r2SCAN+rVV10 run on BaO (barium oxide) [P6_3/mmc, #194] finished: formation energy = -2.76 eV per atom [expt.: BaO (Fm-3m): formation enthalpy -133.5 kcal/mol (298 K)]
HSE06 run on PbPaCl6 [P-31c, #163] finished: theoretical band gap = 3.15 eV
r²SCAN run on Zr2NiAl5 [Pbam, #55] finished: quadrupole coupling size (Ni) = 12.1 MHz, highest NQR line (Ni) = 6.06 MHz
r²SCAN run on MgScAlO4 [R3m] finished: hole mass (in the ab plane) = 3.1 m_e, hole mass (along c) = 2.2 m_e